First-principles data

With r2SCAN, we obtain for RbSbTeO6 (P312, No. 149) a shear modulus G of 27.8 GPa, an E of 71.7 GPa, a Poisson coefficient of 0.29, a mass per unit volume of 4.69 g/cc, an inverse volume compressibility of 42.2 GPa and a universal anisotropy of 3.3.
Calculations on C6H7N3 (P21/c) with r²SCAN+rVV10 yield an E_hull of 278 meV per atom, an atomisation energy per atom of 4.75 eV/atom and a mass per unit volume of 1.31 g/cc.
Calculations on Tl2LaCeSe4 (P2/m, No. 10) with r²SCAN+rVV10 yield an average QTAIM charge of Tl of 0.56 e, an average QTAIM charge of La of 1.83 e, an average QTAIM charge of Ce of 1.79 e and an average QTAIM charge of Se of -1.19 e.
With r2SCAN, we obtain for Rb2SrMgH6 (Fm-3m) a r2SCAN-calculated gap in the absence of spin-orbit effects of 3.38 eV.
Calculations on Zr6IrIn (R-3) with r2SCAN yield a bare plasma frequency ωpl of 3.06 eV, a square root of the mean-square Fermi velocity of 2.74 ×10⁵ m/s, an electrical resistivity times electron MFP of 15.8 ×10⁻¹⁶ Ω m², an ωp,min of 2.73 eV, a plasma frequency along the direction where it is highest of 3.21 eV and a resistivity–mean free path product along the best axis of 14.6 ×10⁻¹⁶ Ω m².
Calculations on SrPd6Ag6 (Immm, No. 71) with r2SCAN yield a ρλ along the worst axis of 20.4 ×10⁻¹⁶ Ω m².
With r²SCAN+rVV10 shifted to the HSE06 gap, we obtain for Rb2LiRhCl6 (P-3m1, No. 164) a photon energy at which the direct absorption coefficient reaches 1 μm⁻¹ of 3.57 eV, a calculated onset energy in excess of the band gap Eg of 0.24 eV, a photon energy at which the direct absorption coefficient reaches 10 μm⁻¹ of 4.73 eV, a direct absorption coefficient at 589 nm of 0.00 per μm and an ideal solar cell efficiency for a 0.5 μm thick absorber with direct absorption only of 1.1 %.
With r2SCAN, we obtain for Sr2Ni2In (Cmmm, No. 65) a bare plasma frequency ωpl of 3.91 eV, a square root of the mean-square Fermi velocity of 5.04 ×10⁵ m/s, an electrical resistivity times electron MFP of 17.7 ×10⁻¹⁶ Ω m², an ωp,min of 3.76 eV, a plasma frequency along the direction where it is highest of 4.14 eV and a resistivity–mean free path product along the best axis of 16.9 ×10⁻¹⁶ Ω m².